According to r2SCAN meta-GGA, Ba5AgSb3 in P63/mcm has a density of 5.38 g/cm3, a signed distance to the hull of all other phases (positive above) of 21 meV per atom and a cohesive energy E_c of 3.41 eV per atom.